{"formula": "PdSbSe₃", "sg": "P2₁/m, No. 11", "xc": "r2SCAN+rVV10", "unscreened free-carrier plasma energy ħω_p [eV]": 2.82, "minimum unscreened ħω_p over polarizations [eV]": 2.46, "ħω of the lowest plasmon [eV]": 18.55, "opaque-surface solar absorptance α_sol [%]": 46, "visible light transmittance of a 10 nm film [%]": 22, "spectral width of the hyperbolic regime [eV]": 0.00}
{"formula": "ScZr₂Au", "sg": "P4mm, No. 99", "xc": "r²SCAN", "unscreened free-carrier plasma energy ħω_p [eV]": 3.11, "minimum unscreened ħω_p over polarizations [eV]": 2.84, "ħω of the lowest plasmon [eV]": 13.67, "−ε′/ε″ (633 nm)": 0.47, "opaque-surface solar absorptance α_sol [%]": 38, "visible light transmittance of a 10 nm film [%]": 26}
{"formula": "Sc₂Ni₂Al", "sg": "C2/c, No. 15", "xc": "r²SCAN", "unscreened free-carrier plasma energy ħω_p [eV]": 3.30, "minimum unscreened ħω_p over polarizations [eV]": 2.49, "ħω of the lowest plasmon [eV]": 13.98, "−ε′/ε″ (633 nm)": 0.19, "opaque-surface solar absorptance α_sol [%]": 40, "visible light transmittance of a 10 nm film [%]": 28}
{"formula": "La₃B₄", "sg": "Immm, No. 71", "xc": "r²SCAN", "unscreened free-carrier plasma energy ħω_p [eV]": 4.86, "minimum unscreened ħω_p over polarizations [eV]": 2.31, "ħω of the lowest plasmon [eV]": 9.94, "−ε′/ε″ (633 nm)": 0.45, "opaque-surface solar absorptance α_sol [%]": 45, "visible light transmittance of a 10 nm film [%]": 42}
{"formula": "PdIrTe₄", "sg": "P2/m, No. 10", "xc": "r2SCAN+rVV10", "unscreened free-carrier plasma energy ħω_p [eV]": 4.10, "minimum unscreened ħω_p over polarizations [eV]": 3.25, "ħω of the lowest plasmon [eV]": 18.94, "−ε′/ε″ (633 nm)": 0.11, "opaque-surface solar absorptance α_sol [%]": 41, "visible light transmittance of a 10 nm film [%]": 22}
{"formula": "In₃(BF₄)₂", "sg": "R3̄m, No. 166", "xc": "r²SCAN", "unscreened free-carrier plasma energy ħω_p [eV]": 2.20, "minimum unscreened ħω_p over polarizations [eV]": 0.01, "ħω of the lowest plasmon [eV]": 0.85, "interband absorption onset energy [eV]": 0.88, "above-plasmon transparency window width [eV]": 0.03, "opaque-surface solar absorptance α_sol [%]": 76}
{"formula": "RbAl₂Br₈", "sg": "C2/m, No. 12", "xc": "r2SCAN+rVV10", "unscreened free-carrier plasma energy ħω_p [eV]": 1.91, "minimum unscreened ħω_p over polarizations [eV]": 0.04, "ħω of the lowest plasmon [eV]": 2.04, "above-plasmon transparency window width [eV]": 4.58, "opaque-surface solar absorptance α_sol [%]": 78, "visible light transmittance of a 10 nm film [%]": 99}
{"formula": "La₆GeSe₅", "sg": "C2/m, No. 12", "xc": "r2SCAN+rVV10", "unscreened free-carrier plasma energy ħω_p [eV]": 4.23, "ħω of the lowest plasmon [eV]": 1.49, "above-plasmon transparency window width [eV]": 0.00, "opaque-surface solar absorptance α_sol [%]": 56, "visible light transmittance of a 10 nm film [%]": 60, "spectral width of the hyperbolic regime [eV]": 0.00}